Computed values

compound  symmetry  case  theory  remark  result
cubic ordered Cd0.25Hg0.75S  P-43m, cubic  -  PBEsol  -  S-wave velocity of the polycrystalline material 1.532 km s⁻¹; θD from the mean sound velocity 175.2 K
B2 ScCd  Pm-3m  -  PBEsol  -  bulk modulus 77 GPa
cubic Li3 Sb1  Fm-3m, cubic  ε_[110] = -1.6%, uniaxial  PBEsol  -  Poisson's ratio from the Hill-averaged bulk and shear moduli 0.179; speed of sound (longitudinal, polycrystalline) 4.569 km s⁻¹; S-wave velocity of the polycrystalline material 2.856 km s⁻¹; θD from the mean sound velocity 365.1 K
cubic Cl3 Cs1 Zn1  Pm-3m, cubic  -  PBEsol  without LO-TO splitting  top zone-centre optical mode 198 cm-1